Calculated properties

Task: estimate the r²SCAN+rVV10 result for the reaction O-H* + Si(OMe)4 + MeNH2 → O-Si(OMe)3* + MeOH + MeNH2 (first ligand exchange) on α-cristobalite SiO$_2$(101) at a hydroxyl coverage of 4.9 nm⁻² (one OH per silanol Si) (lateral cell size 1.63 nm²) (remark: not checked against measurements).
Answer: pre-reaction co-adsorption energy of both molecules, negative if bound -1.90 eV, E(separated products) − E(separated reactants) -0.74 eV, reaction energy from separated reactants to separated products at the most favorable site found -0.86 eV, reaction energy ΔE from non-interacting reactants to adsorbed products, desorption not included -2.28 eV and E$_{des}$, both gas-phase products 1.54 eV